DFT results

r2SCAN+rVV10 predicts that the ligand transfer O* + SiF4 → O-SiF3* + F*, which hands F to a top Y atom (originally bonded to 5 O) on Y2O3 (bixbyite), (111) surface, no adsorbates (surface area of 1.94 nm² per cell) has a fluorine-yttrium distance in the transition-state geometry, for the bond that forms of 3.27 Å, a silicon-oxygen distance in the transition-state geometry, for the bond that forms of 1.62 Å, a Si-F separation at the saddle point (bond broken in the reaction) of 2.11 Å and a lower bound on the imaginary frequency of the transition state of 133 cm-1.